Simulation summary

With AM05, we obtain for NaScS2 [P3m1] a theoretical bandgap energy of 1.58 eV.
With WC, we obtain for GaLaNPt [P4/nmm] a theoretical bandgap energy of 0.00 eV.
With optPBE-vdW, we obtain for Ga2STe [P63mc] a mh* (harmonic average over directions) of 0.302 m0.
Calculations on Co2CuFe3Ir2 [P4/mmm] (2:2 superlattice) with MS-B86bl yield a magnetic moment of 1.65 μB per atom.
With r²SCAN, we obtain for MnFeCo2Ge2 [Pmc21] (1 + 1 superlattice) a D_calc of 8.197 g/cm³, a mean distance to the closest neighbouring atom of 2.373 angstrom, a cell parameter a of 3.859 angstrom, a b lattice parameter of 6.907 angstrom, a c-axis length of 5.684 angstrom and an average distance between Mn and its 13 nearest neighbours of 2.724 angstrom.
With GGA-PBEsol, we obtain for CsTbS2 [R-3m] a mean atomic volume of 28.3 Å^3/atom.
With GGA-PBEsol, we obtain for CuV5 [P4/mmm] a mean atomic volume of 12.8 Å^3/atom.
Calculations on LaN2Y [P4/nmm] (2:2 superlattice) with optB88-vdW yield a DOS near EF (about ±0.4 eV) of 0.093 states/eV per atom.